Calculated properties

Task: estimate the DFT-PBEsol result for NiAl (R-3m).
Answer: ρλ figure of merit for c-axis transport 7.109 10⁻¹⁶ Ω m²